First-principles data

Be₃(BO₃)(CO₃)(OH) (P2₁)
functional: HSE06
HSE06 Young's modulus: 114 GPa
HSE06 shear modulus G: 46 GPa
Heyd–Scuseria–Ernzerhof (HSE06) bulk modulus B: 75 GPa
specific modulus of elasticity: 59.3 GPa cm³/g

SrLa2Al2SiO9 (I4/mmm)
functional: HSE06
HSE06 Young's modulus: 354 GPa
HSE06 shear modulus G: 145 GPa
bulk modulus: 212 GPa

Mn₂SiO₆ (Pbcn)
functional: HSE06
HSE06 Young's modulus: 440 GPa
shear modulus G: 179.2 GPa
Heyd–Scuseria–Ernzerhof (HSE06) bulk modulus B: 270 GPa

Be₂PN₃ (Cmc2₁)
functional: HSE06
HSE06 Young's modulus: 460 GPa
shear modulus G: 195.9 GPa
bulk modulus: 236 GPa

MgTiO₂ (P1̄)
functional: HSE06
HSE06 Young's modulus: 301 GPa
HSE06 shear modulus G: 127 GPa
bulk modulus: 161 GPa

MgBe₃TiB₃P₃O₁₈ (P31c)
functional: HSE06
HSE06 Young's modulus: 243 GPa
HSE06 shear modulus G: 95 GPa
Heyd–Scuseria–Ernzerhof (HSE06) bulk modulus B: 183 GPa
specific modulus of elasticity: 87.0 GPa cm³/g

Rb₂UO₄ (I4/mmm)
functional: HSE06
HSE06 Young's modulus: 70 GPa
shear modulus G: 27 GPa
bulk modulus: 53 GPa
minimum single-crystal shear modulus G_min: 13.0 GPa
minimum thermal conductivity κ_min: 0.64 W m⁻¹ K⁻¹

BeV₂O₆ (C2)
functional: HSE06
HSE06 Young's modulus: 42 GPa
shear modulus G: 22 GPa
bulk modulus: 13 GPa
minimum single-crystal shear modulus G_min: 11.8 GPa